{"formula": "SiCl4", "sg": "I-43m, no. 217", "case": "at p = 1 GPa", "xc": "MN15-L", "CBM effective mass [mₑ]": 0.54}
{"formula": "PbGe2Cl6", "sg": "C2/m, no. 12", "case": "uniaxially strained by -1% along [100]", "xc": "r²SCAN", "CBM effective mass [mₑ]": 0.54}